Compound  Space group  Method  Remark  Result
ordered Si0.5Ge0.5  R3m, no. 160  rMS-RPBEl  -  volume 21.6 Å³ per atom
C16H48Ge4Ga2P2  P-1  HSE06+D3  doubtful  hole mass (harmonic mean over directions) 4.149 m_e
MoW6Al  R-3m, no. 166  r2SCAN+SOC  -  volume 15.7 Å³ per atom
PdHF6  C2/m  optB88-vdW  -  volume 11.6 Å³ per atom